Calculated properties

HSE06 gives a neutral Ir-on-Mg antisite (next to 1 Cu, 2 Ir, 5 La and 4 Mg) in Mg4La2IrCu [Amm2] (24-atom cell, from the pure elements) (remark: doubtful: it includes the strain energy of another functional's geometry) a formation energy of 0.27 eV. LDA gives molybdenum incorporated on the scandium sublattice (14-fold site) in Sc5Ge3 [Fmmm] (1 in 20) a density of states N(E) averaged over approximately EF ± 0.4 eV of 1.031 states/eV per atom. WC gives the MnRu2As(1 1 0) surface [Fm-3m] (8.4 Å film) an E_vac − EF of 4.66 eV. r2SCAN gives Ta2MnCuPt12 [I4/mmm] an atomic volume of 15.2 Å³/atom. HSE06 gives Sc9Bi3CN2 [P-3m1] an E_form of -0.96 eV/atom. r2SCAN gives Y3LuSc4In4O2 [Amm2] a density ρ of 5.931 g/cm³, a mean nearest-neighbour distance of 2.572 Å, a lattice parameter a of 6.257 Å, a unit-cell edge length b of 6.257 Å, a c lattice constant of 15.92 Å and a mean nearest-neighbour distance of Y of 2.633 Å. r2SCAN gives W substituting for Ti in Zr3Ti3Ge2P [P-62m] (1 in 9) a lattice parameter a of 6.971 Å, a c lattice constant of 3.731 Å, an avg. dopant–NN distance (12 neighbors) of 2.888 Å and a ΔV/V (per-atom volumes) of -0.462 %. r2SCAN+D3(BJ)-ATM predicts that tin incorporated on the aluminum sublattice in Cu2GaAlSe4 [I-42m] (1 in 5) has a total spin moment per cell of 0.926 Bohr magnetons and a maximum site-projected spin moment of 0.129 Bohr magnetons. r2SCAN predicts that a neutral palladium-site vacancy (next to 1 Al, 6 Pd and 7 Sc) in Sc2Pd3Al [P-3m1] (48-atom cell, from the pure elements) has a formation energy of 1.99 eV. HSE06 gives a sheet of InCrS3 [Cmc21] (1 layer) a conduction band minimum below the vacuum level of 4.68 eV. HSE06 gives the (100) surface of RbAgHgTe2 [C2/m] (20.6 Å film) a theoretical E_gap of 1.05 eV. SevenNet-l3i5 (machine-learned potential) predicts that Ir6Pt4NiPd [P-1] has an arithmetic mean of the Voigt and Reuss shear moduli of 87.15 GPa, a Young's modulus (Voigt–Reuss–Hill average) of 238.3 GPa, a highest zone-center phonon frequency of the computed cell of 206.5 cm^-1, a ΔE_mix vs. C2/m Ir3Pt2Ni and C2/m Ir3Pt2Pd of -5.950 meV atom⁻¹, a Poisson's ratio (Voigt–Reuss–Hill average) of 0.367 and a longitudinal sound velocity vl (polycrystalline) of 4.594 km s⁻¹. r2SCAN predicts that a neutral phosphorus-site vacancy (site 2 of 3) in Ga5AlP3Sb3 [Pmm2] (24-atom cell, from the pure elements) has a formation energy of 3.38 eV. HSE06 gives the (11-20) surface of NaCd4P3 [R-3m] (6.5 Å film) a theoretical Eg^dir of 0.663 eV. HSEsol predicts that a sheet of BiSF has a theoretical maximum gap around the Fermi energy of 2.703 eV and a theoretical highest occupied to lowest unoccupied eigenvalue gap of 2.703 eV. MACE-MPA-0 (machine-learned potential) gives a neutral germanium-site vacancy (site 1 of 6) in SnGe [P3m1] (36-atom cell, Ge-rich) a formation energy of 0.98 eV.